Simulation summary

r²SCAN gives GaScBa (P4/nmm) a Ga 4p electron count per atom (filled states) of 3.4 and a mean energy of the filled gallium 4p states measured from the Fermi level of -0.98 eV.